Computed values

* low quartz (SiO2), point defect Cr_{Si}, charge +1, spin 1/2, about C2 symmetry, nucleus: O with 2 Si at 1.60 to 1.62 Å, 3.98 Å from the atom with the most spin, mean of 2 alike: DD-PBE0 on HSE06 geometries Fermi contact hyperfine coupling a_iso of ¹⁷O -0.28 MHz, ¹⁷O anisotropic HFCC A_aniso (A∥ = A_iso + 2A_aniso) 0.28 MHz, CQ(¹⁷O) -5.47 MHz, integrated spin magnetization in the atom's Voronoi volume -0.001 electrons
* HF2⁻-mediated Ge–Si bond scission in the SiGe model cluster GeH(SiH3)(OH)-SiH3 in water, 3 extra explicit H2O, [etchant] = 1 M, direct route, no adduct: PBE0-D3(BJ)/SMD//B3LYP-D4 (remark: this method missed its lab check) Gibbs free energy of the reactant complex relative to the separated reactants at 25 °C 19.1 kJ mol⁻¹, ΔG‡ relative to separated reactants (Ge-F forming, Ge-Si breaking, H transfer, 25 °C) 144.2 kJ mol⁻¹, product-complex free energy at 25 °C, referenced to the free reactants 14.4 kJ mol⁻¹
* gas-phase dissociative ionization e⁻ + TaCl4(OSiMe3) → TaCl3(OSiMe3) + Cl⁺ + 2 e⁻: ωB97M-V//ωB97X-D3(BJ) (remark: not checked against measurements) 0 K thermochemical limit for the reaction 16.89 eV
* a-Al2O3 with OH coverage of 7.2 nm⁻², Ti atom (bonded to 4 I, and to 2 O of the surface) of intact adsorbed TiI4, 0.90 nm⁻² coverage: PBEsol ΔSCF on r2SCAN+rVV10 geometries (remark: its lab check passed, but had no case like this; one small patch, and a learned potential made the glass; the surface is metastable, as it has a lower form; partly dissociated, with a bond stretched by over 18%; its calibration, in a metal, may not carry over; a bond of the surface opens; less sure for a transition metal in a compound) Ti 2p3/2 BE (vs. E_vac of the adsorbate-free surface, one-point calibration to experiment) 461.67 eV
* atomic Cl adsorbed on Si-terminated MnP-type RhSi(011) (axes b < a < c): RPBE//rev-vdW-DF2 (remark: the same calculation in rev-vdW-DF2 missed its lab check on binding energies) Gibbs free energy change on adsorption (harmonic) at 200 °C and 10 Pa -2.32 eV, Gibbs free energy change on adsorption (harmonic) at 300 °C and 10 Pa -2.12 eV, Gibbs free energy change on adsorption (harmonic) at 400 °C and 10 Pa -1.92 eV
* amorphous In-Ga oxide (In:Ga = 1:2), O atom (neighbours Ga at 1.89 Å (which has 5 O), Ga at 1.93 Å (5 O), In at 2.05 Å (4 O); 3.0 Å from the defect) at an O vacancy holding two H (charge 0; as two H on metals; the missing O was bonded to 1 In and 2 Ga; nearest metals Ga at 1.9 Å, In at 2.4 Å, In at 3.1 Å, Ga at 3.3 Å and Ga at 3.4 Å): r2SCAN (remark: not checked against measurements; a learned potential made the glass; includes a lasting rearrangement of the glass; with the core hole its sign may differ) initial-state oxygen 1s core-electron binding energy minus its mean value in the film without defects -0.71 eV, defect-induced initial-state shift in the O 1s binding energy of the same atom -0.73 eV
* bare tungsten(110), tetrakis(dimethylamido)hafnium adsorbed on a full inhibitor layer of bis(dimethylamino)dimethylsilane (bound by SiMe2(NMe2)2 → SiC4H12N* + C2H6N*; 1.3 per nm²), 1.48 nm² supercell: r2SCAN+rVV10 (remark: not checked against measurements) molecular ΔE_ads (negative for binding) -0.78 eV
* a single Mo adatom on Mo(110) with Ir in a quarter of its top layer: PBEsol (remark: not checked against measurements; the added element's arrangement is assumed) Ea for hopping along the fast-diffusion direction 1.118 eV, exchange diffusion barrier with a surface atom 1.807 eV
* gas-phase dissociation ScHEt2 → ScHEt + C2H5: CCSD(T)//ωB97X-D3(BJ) (remark: not checked against measurements) bond dissociation energy D_0 3.03 eV
* Br–Te pair (neutral atoms, isolated), lowest electronic state identified: scalar-relativistic r2SCAN highest occupied orbital eigenvalue εH at 0.7 Å -2.93 eV, highest occupied orbital eigenvalue εH at 0.8 Å -2.92 eV, highest occupied orbital eigenvalue εH at 0.9 Å -3.01 eV, highest occupied orbital eigenvalue εH at 1 Å -3.16 eV, highest occupied orbital eigenvalue εH at 1.1 Å -3.30 eV, highest occupied orbital eigenvalue εH at 1.2 Å -3.42 eV
* Si-terminated NiSi2(111) with an adlayer of Ni atoms, surface cell area 1.15 nm²: RPBE//rev-vdW-DF2 (remark: not checked against measurements) average formation energy per adsorbate at a coverage of 0.9 nm⁻², relative to bulk Ni -0.40 eV, average formation energy per adsorbate at a coverage of 2.6 nm⁻², relative to bulk Ni -0.42 eV
* (111)-oriented silicon in which every top surface atom carries one H atom, etch step (*Si)SiHF2 + HCl(g) → *SiH + SiHClF2(g) (HCl breaking the last Si-Si back bond), 1.15 nm² surface cell: RPBE//r2SCAN+rVV10 (remark: r2SCAN+rVV10 missed its lab check on barriers) intrinsic activation barrier (referenced to the adsorbed reactants) 1.65 eV, barrier height relative to the separated reactants 1.67 eV, energy barrier for the back reaction from the adsorbed product complex 2.53 eV
* polar orthorhombic (Pca21) HfO2 with Sn on 12.5% of the cation sites, stress-free, one quasi-random Hf28Sn4O64 cell, uniform polarization reversal through the tetragonal structure: PBEsol (remark: the same calculation in r2SCAN+rVV10 missed its lab check; the tetragonal structure is no minimum here, so the path may pass by others; real films switch at far lower fields) theoretical intrinsic coercivity from the steepest slope of the polarization-reversal path, forward 14.8 MV/cm, intrinsic Ec from the steepest slope of the path (backward) 14.8 MV/cm
* Mg2Ir5B2As (P4/mbm, no. 127), structure optimized with r2SCAN: r2SCAN + spin-orbit coupling + Boltzmann transport with a constant mean free path (remark: the same calculation in r2SCAN missed its lab check; may not be converged; so anisotropic that a polycrystal's value can lie far from the mean) normal Hall coefficient at 295 K (low field along a, negative for n-type conduction) 1.85 ×10⁻¹⁰ m³/C, low-field ordinary Hall coeff. (295 K, B ∥ c, n-type negative) -3.69 ×10⁻¹⁰ m³/C, low-field ordinary Hall constant at 295 K, averaged over field directions (positive if hole-like) 0.008 ×10⁻¹⁰ m³/C
* Cl_S in free-standing monolayer 2H-MoS2 under 2% biaxial compressive strain: HSE06 lowest-energy charge state for a mid-gap Fermi level 1 e, most positive stable charge state 1 e, lowest accessible stable charge state q -1 e
* 4H-SiC(0001) with all other surface sites terminated by H, reaction CH3* + H* → CH2* + H2(g) (elimination from an adsorbed fragment; the group's H leaves with the other site's H, and its C atom bonds to that site) at two neighbouring top atoms (Si-CH3 and Si-H), 0.98 nm² supercell: transition-state theory on rev-vdW-DF2//r2SCAN+rVV10 (remark: not checked against measurements) log10 of the first-order rate constant for barrier crossing in 1/s at 1100 °C 0.3, log10 of the first-order rate constant for barrier crossing in 1/s at 1350 °C 2.3, log10 of the first-order rate constant for barrier crossing in 1/s at 1600 °C 3.8
* Nb–Tc pair (neutral atoms, isolated), lowest electronic state found, relative to the separated-atom limit: scalar-relativistic Hartree-Fock (remark: not checked against measurements) interaction energy ΔE_int at 0.3 Å 10537.5 eV, interaction energy ΔE_int at 0.35 Å 7169.2 eV, interaction energy ΔE_int at 0.4 Å 5093.7 eV, interaction energy ΔE_int at 0.45 Å 3568.7 eV, interaction energy ΔE_int at 0.5 Å 2569.8 eV, interaction energy ΔE_int at 0.6 Å 1447.4 eV
* reaction Co(Me-amd)2* → Co(CH3NC(CH2)NCH3)(Me-amd)* + H* on Si-terminated CoSi2(111), Me-amd: N,N'-dimethylacetamidinate: r2SCAN+rVV10//rev-vdW-DF2 (remark: this method puts whole depositions too far uphill; may be bound too weakly, as this method favours another spin) ΔE of reaction with adsorbates at infinite separation -0.48 eV
* the gas-phase dissociative electron attachment e⁻ + TiOI2 → TiOI + I⁻: B2GP-PLYP-D3(BJ)//ωB97X-D3(BJ) (remark: not checked against measurements) 0 K thermochemical limit for the reaction 0.39 eV
* Rh(CH2CHCHCH2)* + O* → Rh(CH2CHCHCH)* + OH* step on the (111) surface of Rh: harmonic transition-state theory on optB88-vdW//rev-vdW-DF2 (remark: the same calculation in rev-vdW-DF2 missed its lab check on barriers) log10 k_fwd (s⁻¹ per site, unit coverages) at 200 °C -2.3, log10 k_fwd (s⁻¹ per site, unit coverages) at 300 °C 0.4, log10 k_fwd (s⁻¹ per site, unit coverages) at 400 °C 2.3, log10(k_rev/s⁻¹) at 300 °C, per site at unit coverages 1.6
* beta-Ga2O3 (C2/m), Ge on Ga's site next to a vacancy of Ga, charge -1, spin 1/2, on the Ga site with 4 O at a mean 1.84 Å and the Ga site with 4 O at a mean 1.84 Å, about Cs symmetry, nucleus: O with 3 Ga at 2.01 to 2.07 Å, with the most spin: HSE06 (remark: this charge is never the stable one) ¹⁷O principal hyperfine coupling constant (smallest in magnitude) 77.5 MHz, intermediate-magnitude principal value of the ¹⁷O hyperfine tensor 78.0 MHz, ¹⁷O HFC principal value Aii (greatest in magnitude) -306 MHz, core spin-polarisation contribution to A_iso(¹⁷O) 110 MHz
* polar o-HfO2 (Pca2_1) with a cation sublattice that is 6.25% W and 3.12% vacant, the vacancies compensating the W, zero pressure, single Hf29W2O64 SQS realization, uniform (no nucleation or domain walls) switching through the tetragonal phase: r2SCAN (remark: not checked against measurements; the tetragonal structure is distorted) polarization switching barrier 61.8 meV per formula unit, end-point energy difference of the switching path (final minus initial) at fixed dopant arrangement 3.0 meV per formula unit, spontaneous polarisation along c, taken as half the switched charge 51.4 μC/cm2
* InGaZnO4 in a low-density amorphous state at 5.53 g/cm³, O atom (bonded to 2 Ga and 1 Zn; 3.46 Å from the defect) at interstitial H (charge +1; as a hydroxyl; nearest metals Zn at 2.4 Å, Ga at 2.6 Å, Ga at 2.6 Å, In at 3.1 Å and Zn at 3.2 Å): HSE06 on r2SCAN geometries (remark: such values missed their lab check; a learned potential made the glass) electric quadrupole coupling constant C_Q of the O-17 nucleus -5.50 MHz
* ZnS (F-43m, no. 216), shear displacement of 1/2[1-10] across the (111) slip plane, shuffle set, n = 2×10²⁰ cm⁻³: HSE06 on r2SCAN geometries (remark: not checked against measurements) unstable stacking fault energy γ_usf with in-plane relaxation also allowed 824 mJ/m²
* acetic acid adsorbed on hydroxylated hexagonal La2O3(0001), with 10.0 OH per nm², undissociated, 0.83 molecules/nm²: r2SCAN+rVV10 (remark: one of several forms of this termination; the surface is metastable, as it has a lower form; at best metastable, as a reacted form is lower in r2SCAN+rVV10; a bond of the surface opens) E_def,surf 1.29 eV, E_def(adsorbate) 1.52 eV, interaction energy (E_int) of the distorted fragments, adsorbate and surface -3.69 eV, Ec^nl contribution to E_ads -0.32 eV
* Pca2_1 Hf0.5Zr0.5O2 (010) slab in vacuum (6 cation layers), P ∥ c, alternating Hf/Zr planes, 2 H2O(ads)/27 Å² on each face: r2SCAN+rVV10 (remark: not checked against measurements) expansion (+) or contraction (−) of the 1–2 cation layer spacing relative to bulk (numbering starts at the outermost layer, both faces averaged) -1.4 %, expansion (+) or contraction (−) of the 2–3 cation layer spacing relative to bulk (numbering starts at the outermost layer, both faces averaged) 0.0 %, expansion (+) or contraction (−) of the 3–4 cation layer spacing relative to bulk (numbering starts at the outermost layer, both faces averaged) -0.4 %
* isolated Mg atom dissolved in bond-switching-generated amorphous SiO2 of standard density, average of the lowest-energy sites of the cells: PBEsol on r2SCAN geometries (remark: not checked against measurements; the glass is a bond-switching model) transition level ε(0/2+) measured from the VBM 3.12 eV
* monoclinic (P21/c) Hf0.5Zr0.5O2 with La on 6.25% and Si on 3.12% of cation sites and compensating vacancies on 1.56% of O sites, cell and ions relaxed to zero stress, single Zr15Hf14La2SiO63 SQS cell: r2SCAN+rVV10 mean Z* of La 4.26 e, mean Z* of Hf 5.14 e, mean Z* of Zr 5.24 e, mean Z* of Si 3.87 e, mean Z* of O -2.58 e
* F on O's site in amorphous Ga-Zn oxide (Ga:Zn = 1:5), at an O site originally bonded to Ga at 1.84 Å, Zn at 1.96 Å, Zn at 2.06 Å, Zn at 2.15 Å: HSE06 (remark: a learned potential made the glass; not checked against measurements; one site in one model; the ion has left its site, so it's more like an interstitial near a neutral vacancy) transition level ε(-/+) measured down from the CBM -0.11 eV
* zinc-blende SiGe (F-43m, no. 216), point defect H_{i}, alloy with ordered site occupancy, spin-only moment 1 μ_B at charge state 0, 0 μ_B at charge state -1: r2SCAN + one-dimensional multiphonon theory with HSE06 coupling (remark: one charge is never the lowest (negative U); depends on the cell's size; from an extrapolated curve; near or past the s-wave limit, so it only shows fast capture; depends on where the coupling is taken; such values missed their lab check badly, and real capture can be far faster) hole capture cross-section σp at 300 K via direct multiphonon emission, defect charge q = -1 before capture 4.5e-13 cm²
* wurtzite Al0.67Sc0.33N containing 8.33 at.% boron relative to total cations, (0001) film, equibiaxial strain +2%, one SQS realization, cell contents Al28Sc16B4N48: r2SCAN+rVV10 average Born effective charge of Al perpendicular to the c axis 2.65 e, mean Born effective charge of aluminum parallel to the c axis 2.82 e, average Born effective charge of Sc perpendicular to the c axis 3.09 e, mean Born effective charge of scandium parallel to the c axis 3.45 e, average Born effective charge of B perpendicular to the c axis 2.37 e, mean Born effective charge of boron parallel to the c axis 2.51 e
* gas-phase reaction Ge(OEt)4 → Ge(OEt)3 + OEt: r2SCAN-D4//PBE0-D3(BJ) (remark: not checked against measurements) BDE at 298 K 349.9 kJ mol⁻¹